We ran RPBE on As-segregated Cu(111)/Ru(0001) coincidence interface (one solute per 0.72 nm² of interface, lattice-matched at 13:12 surface cells with a 16.1° twist, mismatch strain of -2.7% and -2.7% taken up by Ru) (remark: not checked against measurements; an idealized interface, with no sites tried inside the Ru) and found that its energy change on moving the solute from a substitutional site in bulk Cu to the most stable segregation site is -0.44 eV.

When Cr segregated at the Σ5 (310)[001] symmetric tilt grain boundary in fcc Cu (substituted for Cu where the boundary is most open, one solute atom per 0.81 nm² of grain boundary) is calculated with DFT-r2SCAN (remark: this method missed its lab check), the energy of the segregated solute minus that of the solute on a substitutional site in bulk Cu is -0.65 eV.

When magnesium at the coincidence-lattice interface between the (001) faces of Cu and TiN (solute coverage 1 atom per 0.83 nm², 13:9 coincidence cell, 33.7° rotation, TiN strained 1.5% and 1.5%) is calculated with DFT-r2SCAN (remark: not checked against measurements; an idealized interface, with no sites tried inside the TiN), the energy change on moving the solute from a substitutional site in bulk Cu to the most stable segregation site is -0.71 eV.

When Hf at the coincidence interface of Cu(111) with two sheets of graphene (one solute atom per 0.66 nm², matched at 12:13 surface cells, rotated by 16.1°, graphene strained by -1.5% and -1.5%) is calculated with RPBE+D4 (remark: not checked against measurements; an idealized interface, with no sites tried inside the graphene), the energy change on moving the solute from a substitutional site in bulk Cu to the most stable segregation site is -0.80 eV.

When V at the coincidence-lattice interface between Cu(111) and Si-terminated 3C-SiC(111) (solute at the most compressed of the Cu sites, 0.72 nm² of interface per solute, matching 13:9 surface unit cells, rotated 13.9°, SiC at -1.4% and -1.4% strain) is calculated with DFT-r2SCAN (remark: not checked against measurements; an idealized interface, with no sites tried inside the SiC), the energy of the segregated solute minus that of the solute on a substitutional site in bulk Cu is -0.05 eV.

We ran DFT-r2SCAN on Co-segregated Cu(111)/Mo(110) coincidence interface (solute on the most compressed Cu position, 1 solute per 1.11 nm² of interface area, 10:8 surface unit-cell matching, 5.3° relative rotation, Mo strains 0.3% and -1.7%) (remark: not checked against measurements; an idealized interface, with no sites tried inside the Mo) and found that its energy of the segregated solute minus that of the solute on a substitutional site in bulk Cu is -0.01 eV.

We ran r2SCAN+rVV10 on In at the coherent interface of Cu(111) with two sheets of h-BN (substituting on the most open Cu site, one solute atom per 0.66 nm², matched at 1:1 surface cells, rotated by 0°, BN strained by 0.7% and 0.7%) (remark: not checked against measurements; an idealized interface, with no sites tried inside the BN) and found that its energy of the segregated solute minus that of the solute on a substitutional site in bulk Cu is -0.89 eV.

When Ca at the Cu(111)/β-Si3N4(0001) coincidence interface (solute at the most compressed of the Cu sites, 0.50 nm² of interface per solute, matching 9:1 surface unit cells, rotated 0°, Si3N4 at -0.3% and -0.3% strain) is calculated with DFT-r2SCAN (remark: not checked against measurements; an idealized interface, with no sites tried inside the Si3N4), the energy of the segregated solute minus that of the solute on a substitutional site in bulk Cu is 0.36 eV.

When Zr at the coincidence interface of Cu(111) with Al-terminated α-Al2O3(0001) (substituting on the most compressed Cu site, one solute atom per 0.72 nm², matched at 13:4 surface cells, rotated by 13.9°, Al2O3 strained by -4.2% and -4.2%) is calculated with DFT-r2SCAN (remark: not checked against measurements; an idealized interface, with no sites tried inside the Al2O3; the cell's two interfaces act on each other across the thin layer), the energy of the segregated solute minus that of the solute on a substitutional site in bulk Cu is -2.04 eV.

We ran DFT-PBEsol on W at the coincidence interface of Cu(111) with Ta-terminated trigonal Ta2N(0001) (one solute atom per 0.72 nm², matched at 13:9 surface cells, rotated by 13.9°, Ta2N strained by -1.2% and -1.2%) (remark: not checked against measurements; an idealized interface, with no sites tried inside the Ta2N) and found that its energy change on moving the solute from a substitutional site in bulk Cu to the most stable segregation site is -0.98 eV.

We ran DFT-r2SCAN on Rh at the coincidence interface between Cu(111) and bcc Ta(110) (one solute per 0.78 nm² of interface, lattice-matched at 14:10 surface cells with a 10.2° twist, mismatch strain of 3.1% and -2.7% taken up by Ta) (remark: not checked against measurements; an idealized interface, with no sites tried inside the Ta) and found that its energy change on moving the solute from a substitutional site in bulk Cu to the most stable segregation site is -0.86 eV.